Computed values

Q: What does DFT (r2SCAN) give for Ir3Mg2Si (Cmmm, no. 65)?
A: The Ir 5d electron count per atom (filled states) is 8.4, the mean energy of the filled iridium 5d states measured from the Fermi level is -2.91 eV, the Si 3p electron count per atom (filled states) is 2.9 and the mean energy of the filled silicon 3p states measured from the Fermi level is -5.13 eV.

Q: What does DFT (r2SCAN) give for RhYGe (Cmcm, no. 63)?
A: The Ge 4p electron count per atom (filled states) is 2.9 and the mean energy of the filled germanium 4p states measured from the Fermi level is -3.20 eV.